compound & symmetry & system & method & remark & result & measured \\
\hline
(NS$_2$)(AsF$_6$) & No. 12 & - & r2SCAN+D4 & - & density 2.86 g/cm³; energy above competing phases 65 meV/atom & density = 2.66 g/cm³ (monoclinic, single crystal, 293 K, X-ray density, X-ray diffraction) \\
ZrNi$_2$P$_2$ & No. 139 & - & PBEsol, from the Fermi surface & - & mean plasma frequency 4.09 eV & - \\
Be2Pt3Dy & P6/mmm, No. 191 & - & r²SCAN & - & bulk modulus 182 GPa & - \\
Ruddlesden–Popper Ba$_3$Sn$_2$O$_7$ & - & - & a calculation of effective masses (r2SCAN on HSE06's structure, without spin-orbit coupling) & - & hole mass in the lightest direction 2.44 mₑ; hole mass in the heaviest direction 4.30 mₑ; holes' distance to the next band at their edge 0.37 eV; electrons' least distance to the next band, among the states near their edge 1.74 eV; holes' least distance to the next band, among the states near their edge 0.00 eV; distance from the electrons' edge to the other spin's 0.00 eV & - \\
Li$_2$BrO$_2$(ClO$_2$) & No. 8 & - & HSE06 & - & calculated band gap 4.02 eV & - \\
Zr2Cu2Cd & P4/mbm & - & r²SCAN & - & density 7.85 g/cm³; energy above competing phases 17 meV/atom; cohesive energy 4.24 eV/atom; states at Fermi level 0.75 per eV per atom & - \\
CaGaN & No. 129 & - & HSE06 & - & net moment 0.00 μB per atom & - \\
LiMgN & R-3m & gap: HSE06, wavelength: 589, thickness: 500 & r2SCAN with independent particles and HSE06's gap, at 589 nm & - & refractive index at 589 nm 2.22; birefringence at 589 nm 0.123 & - \\
BiCuO$_2$ & No. 11 & - & r²SCAN & without LO-TO splitting & top optical phonon 640 cm⁻¹ & - \\
RuOsGe$_2$Si & No. 60 & - & r2SCAN+rVV10 & without LO-TO splitting & top optical phonon 471 cm⁻¹ & - \\
SrZnSb$_2$ & No. 129 & - & r2SCAN+rVV10 & - & net moment 0.00 μB per atom & - \\
Ba$_2$TiSnO$_6$ & No. 166 & - & HSE06 & - & calculated band gap 3.99 eV & - \\